Computed values

| formula | symmetry | system | theory | remark | result |
|---|---|---|---|---|---|
| InGa₂TeSe₂ | - | freestanding sheet, uniaxial strain of +1% in the sheet plane, transverse to the shortest primitive vector | SCAN | - | directionally averaged hole effective mass (harmonic mean) 0.250 mₑ |
| C₄Br₄S₃ | P-1 | - | rVV10 | doubtful | directionally averaged hole effective mass (harmonic mean) 2.649 mₑ |
| argyrodite Li₆PO₅Br | - | (001) in-plane biaxial strain of +1.5%, no out-of-plane cell relaxation | r²SCAN | doubtful | directionally averaged hole effective mass (harmonic mean) 2.830 mₑ |
| SO₂Cl₂ | Fdd2 | under 1 GPa pressure | r2SCAN+D3(BJ) | doubtful: it relaxed to a cell whose proportions differ from the given one's by over 8% | directionally averaged hole effective mass (harmonic mean) 4.341 mₑ |
| Cd₂Mg₆S₅Te₃ | P3m1 | biaxial ε∥ = +0.5%, (0001) plane | r2SCAN+rVV10 | - | directionally averaged hole effective mass (harmonic mean) 0.380 mₑ |
| MgMnTeO₆ | P312 | - | DFT-LDA | not the ground state | directionally averaged hole effective mass (harmonic mean) 2.962 mₑ; maximum local spin moment 2.566 μ_B |
| ordered Mg₀.₈₇₅Cd₀.₁₂₅O | R-3m | - | r²SCAN | - | directionally averaged hole effective mass (harmonic mean) 4.723 mₑ |
| ZrSn₂S₄Se₂ | Cm | uniaxial ε_[010] = +2.4%, ε⊥ = 0 | TASK | doubtful | directionally averaged hole effective mass (harmonic mean) 0.535 mₑ |
| Ta₂SnO₆ | C2/m | biaxial ε∥ = -0.8%, (001) plane | r²SCAN | - | directionally averaged hole effective mass (harmonic mean) 1.661 mₑ; energy relative to the unstrained structure 1.474 meV/atom; ⟨σ∥⟩ (tension positive) -1.825 GPa |
| wolframite-type GaNbO₄ | - | - | GGA-PBEsol | doubtful | directionally averaged hole effective mass (harmonic mean) 2.085 mₑ |
| C₁₇H₁₀N₅O₈S₄ | P-1 | - | HSE06+D3(BJ) | doubtful | directionally averaged hole effective mass (harmonic mean) 2.699 mₑ |
| KAlTe2 | P42/m | -1.5% biaxial strain in the (001) plane | SOGGA | - | directionally averaged hole effective mass (harmonic mean) 0.815 mₑ; energy relative to the unstrained structure 0.971 meV/atom; ⟨σ∥⟩ (tension positive) -0.221 GPa |